First-principles data

Calculations on a Ru atom (bonded to 1 O at 1.93 Å and 9 Ru at 2.55 to 2.75 Å; bonded to the added O; 4.1 Å into the electrode from the electrode's other outer plane) at interstitial O (3.5 Å into the electrode from the electrode's outer plane) in a stack of amorphous SiO₂ sandwiched between Ru(0001) electrodes with 1.1 additional O atoms/nm² with LAK ΔSCF on r2SCAN geometries (remark: atoms' shifts narrowly missed their lab check; one small model of the interface) yield a Ru 3d core-level shift relative to the same atom in the defect-free structure of 0.23 eV.